{"compound": "wurtzite AlN", "space_group": "P63mc", "system": "Ge on Al's site next to O on N's site, charge -1, spin 1/2, about C1 symmetry, nucleus: N with 4 Al at 1.88 to 1.90 Å, 3.47 Å from the atom with the most spin", "method": "DD-PBE0 on HSE06 geometries", "remark": "this charge is never the stable one", "isotropic ¹⁴N hyperfine coupling a [MHz]": 17.7, "axial ¹⁴N hyperfine coupling b (A∥ = a + 2b) [MHz]": 1.47, "quadrupole coupling eQVzz/h of ¹⁴N [MHz]": 0.16, "net spin on the atom (in its Voronoi cell) [electrons]": 0.038}
{"compound": "wurtzite GaN", "space_group": "P6₃mc", "system": "complex formed by a calcium-on-gallium substitution and a lithium-on-gallium substitution (Ca_Ga–Li_Ga), charge -2, spin 1/2, about Cs symmetry, nucleus: N with 2 Ga at 1.90 Å, 1 Li at 2.07 Å and 1 Ca at 2.19 Å, with the most spin", "method": "DD-PBE0 on HSE06 geometries", "isotropic ¹⁴N hyperfine coupling a [MHz]": 26.2, "axial ¹⁴N hyperfine coupling b (A∥ = a + 2b) [MHz]": 36.9, "quadrupole coupling eQVzz/h of ¹⁴N [MHz]": 4.75, "net spin on the atom (in its Voronoi cell) [electrons]": 0.796}
{"compound": "zinc blende BN", "system": "complex formed by a carbon-on-nitrogen substitution and a nitrogen monovacancy (C_N–V_N), charge +1, spin 1/2, about Cs symmetry, nucleus: N with 4 B at 1.56 to 1.57 Å, 6.64 Å from the atom with the most spin", "method": "r2SCAN on HSE06 geometries", "remark": "in a test radical the isotropic part was over 25% off the all-electron value", "isotropic ¹⁴N hyperfine coupling a [MHz]": 2.26, "axial ¹⁴N hyperfine coupling b (A∥ = a + 2b) [MHz]": 0.38}